Formula & Symmetry & System & Functional & Remark & Result \\
\hline
trigonal C$_3$Hf$_2$Nb & P-3m1 & Va$_\text{C}$ (q = 0) (next to 3 Hf and 3 Nb), 24-atom simulation cell, with respect to the elemental phases & LDA & doubtful: it includes the strain energy of another functional's geometry & defect formation energy 1.15 eV \\
Zr2TiMoC4 & C2/m & neutral Ti vacancy, 32-atom cell & HISS & - & average DOS within approximately ±0.4 eV of the Fermi level 0.165 states/eV per atom \\
tetragonal InIr$_2$Nb$_2$ & P4/mbm & - & r2SCAN+D3(BJ)-ATM & - & heat of formation -0.48 eV per atom \\
cubic In$_2$La$_6$N & Fm-3m & O$_\text{N}$, 1 of 4 replaced & LDA & - & average DOS within approximately ±0.4 eV of the Fermi level 0.992 states/eV per atom \\
rock-salt SnSe & Fm-3m & Rh substituting for Sn, 1 in 27 & r2SCAN & doubtful: the moment doesn't fit the electron count, so bands are partly filled on this k-mesh & calculated occupied-unoccupied gap 0.000 eV \\
rhombohedral PdTe(11-20) slab & R3m & film thickness 16.6 Å & vdW-DF-cx & doubtful: it includes the strain energy of another functional's geometry & surface energy per unit area 0.70 J/m2 \\
monoclinic C$_3$GeSi$_3$Sn & Pm & - & vdW-DF-C09 & - & average DOS within approximately ±0.4 eV of the Fermi level 0.091 states/eV per atom \\
monoclinic Ag$_3$NaO$_{14}$Te$_4$ & C2/m & - & r2SCAN & - & ρ 6.434 g/cm^3; mean NN distance 1.984 angstrom; length of lattice vector a 12.62 angstrom; unit-cell parameter b 7.258 angstrom; c-axis lattice parameter 7.590 angstrom; interaxial angle β in the conventional cell 126.6 degrees \\